4H-SiC, complex of Ti replacing Si and Mg replacing Si, polytype 4H, defect charge -2, Si position with 4-fold C coordination at 1.88-1.89 Å
functional: r²SCAN
Bader atomic charge at a single C site (distance to defect centre: 1.3 Å): -2.40 e
mean Bader charge on 2 C atoms at 2.5 Å from the defect centre: -2.56 e
mean Bader charge on 2 C atoms at 2.6 Å from the defect centre: -2.76 e
mean Bader charge on 2 Si atoms at 2.7 Å from the defect centre: 2.75 e
Bader atomic charge at a single C site (distance to defect centre: 3.4 Å): -2.55 e
Bader atomic charge at a single Si site (distance to defect centre: 3.4 Å): 2.74 e

Ta segregated to the coincidence interface between Cu(111) and C-terminated 3C-SiC(-1-1-1), substitution at the most open Cu site, coverage one solute per 0.72 nm², 13 and 9 surface cells matched, relative rotation 13.9°, SiC strained -1.4% and -1.4%
functional: r²SCAN
remark: not checked against measurements; an idealized interface, with no sites tried inside the SiC
segregation energy ΔE_seg from a bulk Cu substitutional site (negative if bound): -0.21 eV

initially bare GaAs(110), then modified (added Cl: 3.0 per nm²), recoil ejection of As from the surface, kick along the outward normal to the As atom, which has 2 As-Ga and 1 As-As bonds to the surface and lies 0.50 Å below the highest atom, 1.35 nm² cell at 0 K
functional: RPBE on r²SCAN geometries
remark: not checked against measurements
energy cost of removing a neutral arsenic atom with all atomic positions fixed: 4.48 eV

beta-Ga2O3 (C2/m), Hf on Ga's site next to a vacancy of Ga, charge -1, spin 1/2, on the Ga site with 4 O at a mean 1.84 Å and the Ga site with 4 O at a mean 1.84 Å, about Cs symmetry, nucleus: O with 3 Ga at 1.86 to 2.04 Å, 2.73 Å from the atom with the most spin, mean of 2 alike
functional: DD-PBE0 on HSE06 geometries
remark: this charge is never the stable one
a_iso(¹⁷O): -3.49 MHz
uniaxial hyperfine constant b of the oxygen-17 nucleus (A∥ = a + 2b): -4.96 MHz
¹⁷O CQ: -2.50 MHz
integrated spin magnetization in the atom's Voronoi volume: 0.025 electrons